Compound  Space group  System  Functional  Remark  Result  lab value
tetragonal Rh2UGe2  P4/nmm, No. 129  (100) face, 4.1 Å thick  HSE03  not the ground state  calculated energy gap 0.00 eV  bulk Rh2UGe2 (phase not stated): band gap = 0 eV (a metal, no gap)
intermetallic Fe$_{3}$Pd$_{5}$  Cmmm  neutral point defect v$_{\mathrm{Fe}}$ (next to 4 Fe and 8 Pd), 32-atom cell  r2SCAN meta-GGA  -  density of states N(E) averaged over approximately E$_{F}$ ± 0.4 eV 0.678 states/eV per atom; DOS spin polarization near E$_{F}$ -59.76 %; net spin magnetic moment per cell 43.39 μ_B; maximum local spin moment 3.511 μ_B  -
barium yttrium cobalt phosphide (BaYCo$_{4}$P$_{4}$)  P4/mmm  -  r2SCAN meta-GGA  -  C$_{33}$ 152.9 GPa; C$_{44}$ 73.74 GPa; Poisson's ratio from the Hill-averaged bulk and shear moduli 0.245; polycrystalline longitudinal sound velocity 5.851 km s⁻¹; transverse acoustic velocity v$_{T}$ in polycrystalline form 3.399 km s⁻¹; Debye characteristic temperature from elastic data 449.9 K  -
GeO$_{8}$SiSn$_{2}$  I-4m2  -  BLYP  -  formation energy per atom -1.68 eV atom⁻¹  -